crystal	symmetry	system	method	density of states within about 0.2 eV of the Fermi energy [states/eV per atom]	elastic strain energy [meV atom⁻¹]	uniaxial stress (tension positive) [GPa]
HfTaNbC3	P3m1	-1% uniaxial strain along [0001]	DFT-PBE	0.272	1.765	-4.532